Within HSE06 hybrid DFT, Al on B's site next to a vacancy of N in h-BN (P63/mmc) (at the measured lattice, charge 0, spin 1/2, about C2 symmetry, nucleus: B with 3 N at 1.44 Å, 2.47 Å from the atom with the most spin, mean of 2 alike) (remark: in a test radical the isotropic part was over 25% off the all-electron value) is found to have an isotropic ¹¹B hyperfine coupling a of 14.2 MHz and an axial ¹¹B hyperfine coupling b (A∥ = a + 2b) of 1.72 MHz.